| formula | symmetry | method | result |
|---|---|---|---|
| Fr2KPdF6 | I4/mmm | r2SCAN | minimum palladium–fluorine bond distance d_min 1.97 Å; minimum potassium–fluorine bond distance d_min 2.56 Å; minimum francium–fluorine bond distance d_min 3.22 Å |
| MgHfRh4Zn2 | P4/mmm | r2SCAN | minimum magnesium–rhodium bond distance d_min 2.65 Å; minimum rhodium–zinc bond distance d_min 2.65 Å; minimum hafnium–rhodium bond distance d_min 2.68 Å |
| Zr2RuPdBi2 | I-42d | r2SCAN | minimum zirconium–ruthenium bond distance d_min 2.75 Å; minimum ruthenium–bismuth bond distance d_min 2.78 Å; minimum palladium–bismuth bond distance d_min 2.80 Å |
| HfTcFeSb | F-43m | r2SCAN | minimum hafnium–iron bond distance d_min 2.73 Å; minimum hafnium–technetium bond distance d_min 2.73 Å; minimum technetium–antimony bond distance d_min 2.73 Å |
| inverse Heusler Mn2RhGa | F-43m | r2SCAN | closest Mn–Mn contact distance 2.62 Å; minimum manganese–rhodium bond distance d_min 2.62 Å; minimum rhodium–gallium bond distance d_min 2.62 Å |
| BaGa2As2O7 | R32 | r2SCAN | minimum gallium–oxygen bond distance d_min 1.76 Å; minimum arsenic–oxygen bond distance d_min 1.78 Å; minimum barium–oxygen bond distance d_min 2.78 Å |
| Tl3RuBr6 | P21/c | r2SCAN+rVV10 | minimum ruthenium–bromine bond distance d_min 2.51 Å; minimum thallium–bromine bond distance d_min 3.17 Å |
| KCoBr4 | Fddd | r2SCAN+U+rVV10 | minimum cobalt–bromine bond distance d_min 2.32 Å; minimum potassium–bromine bond distance d_min 3.33 Å |
| TiFe2B2 | I4/mmm | r2SCAN | closest B–B contact distance 1.71 Å; minimum iron–boron bond distance d_min 2.16 Å; minimum titanium–boron bond distance d_min 2.47 Å |
| RbTiF4 | Cmcm | r2SCAN+U | minimum titanium–fluorine bond distance d_min 1.90 Å; minimum rubidium–fluorine bond distance d_min 2.79 Å |
| CaZn(TeO3)2 | C2/c | r2SCAN+rVV10 | minimum tellurium–oxygen bond distance d_min 1.85 Å; minimum zinc–oxygen bond distance d_min 1.89 Å; minimum calcium–oxygen bond distance d_min 2.31 Å |
| K3NiF6 | I4/m | r2SCAN+U | minimum nickel–fluorine bond distance d_min 1.81 Å; minimum potassium–fluorine bond distance d_min 2.52 Å |
| Ba6IrAg3 | P21/c | r2SCAN | minimum barium–iridium bond distance d_min 3.02 Å; minimum barium–silver bond distance d_min 3.33 Å |
| Ni3Zn2Ga | P-3m1 | r2SCAN | minimum nickel–gallium bond distance d_min 2.46 Å; minimum nickel–zinc bond distance d_min 2.46 Å |
| Y3TiFe8 | R3m | r2SCAN | closest Fe–Fe contact distance 2.51 Å; minimum titanium–iron bond distance d_min 2.92 Å; minimum yttrium–iron bond distance d_min 2.92 Å |
| Ti4VGe3 | I4/mcm | r2SCAN | closest Ge–Ge contact distance 2.51 Å; closest V–V contact distance 2.51 Å; minimum vanadium–germanium bond distance d_min 2.55 Å; minimum titanium–germanium bond distance d_min 2.65 Å |
| Mg2Cu2Au3 | Cmmm | r2SCAN | closest Cu–Cu contact distance 2.37 Å; minimum copper–gold bond distance d_min 2.66 Å; minimum magnesium–copper bond distance d_min 2.67 Å; minimum magnesium–gold bond distance d_min 2.88 Å |
| Ca5MgCl12 | C2/m | r2SCAN+rVV10 | minimum magnesium–chlorine bond distance d_min 2.54 Å; minimum calcium–chlorine bond distance d_min 2.71 Å |
| SrYBr5 | P21/m | r2SCAN+rVV10 | minimum yttrium–bromine bond distance d_min 2.81 Å; minimum strontium–bromine bond distance d_min 3.00 Å |
| HfRhPtZn | I-4m2 | r2SCAN | minimum hafnium–platinum bond distance d_min 2.75 Å; minimum hafnium–rhodium bond distance d_min 2.75 Å; minimum rhodium–zinc bond distance d_min 2.75 Å |
| Zr6MoZn | I4/mmm | r2SCAN | minimum zirconium–molybdenum bond distance d_min 2.88 Å; minimum zirconium–zinc bond distance d_min 2.88 Å; closest Zr–Zr contact distance 3.14 Å |
| USbS4 | C2/m | r2SCAN+rVV10 | minimum uranium–sulfur bond distance d_min 2.58 Å; minimum antimony–sulfur bond distance d_min 2.73 Å |
| FeIrB | Fdd2 | r2SCAN | minimum iridium–boron bond distance d_min 2.08 Å; minimum iron–boron bond distance d_min 2.19 Å |
| Sc3PTe2 | C2/c | r2SCAN | minimum scandium–phosphorus bond distance d_min 2.63 Å; minimum scandium–tellurium bond distance d_min 2.87 Å |
| ScWB4 | Immm | r2SCAN | closest B–B contact distance 1.74 Å; minimum scandium–boron bond distance d_min 2.42 Å; minimum tungsten–boron bond distance d_min 2.43 Å |
| TlRu2O8 | C2/m | r2SCAN | minimum ruthenium–oxygen bond distance d_min 1.70 Å; minimum thallium–oxygen bond distance d_min 2.84 Å |
| AgCuIrO4 | Imma | r2SCAN+U | minimum copper–oxygen bond distance d_min 1.97 Å; minimum iridium–oxygen bond distance d_min 1.97 Å; minimum silver–oxygen bond distance d_min 2.23 Å |
| ordered RuGa0.2Al0.8 | P4/mmm | r2SCAN | minimum ruthenium–aluminum bond distance d_min 2.58 Å; minimum ruthenium–gallium bond distance d_min 2.59 Å |
| Dy6Ni2Ga | Immm | r2SCAN | closest Ni–Ni contact distance 2.41 Å; minimum dysprosium–nickel bond distance d_min 2.69 Å; minimum dysprosium–gallium bond distance d_min 2.97 Å |
| Sr2ScPt4Si3 | P-4m2 | r2SCAN | minimum platinum–silicon bond distance d_min 2.43 Å; minimum scandium–platinum bond distance d_min 2.64 Å; minimum strontium–platinum bond distance d_min 3.25 Å |
| Y5Se5S2 | C2/m | r2SCAN+rVV10 | minimum yttrium–sulfur bond distance d_min 2.68 Å; minimum yttrium–selenium bond distance d_min 2.79 Å |
| CrNiPt2 | I4/mmm | r2SCAN | minimum chromium–platinum bond distance d_min 2.67 Å; minimum nickel–platinum bond distance d_min 2.67 Å |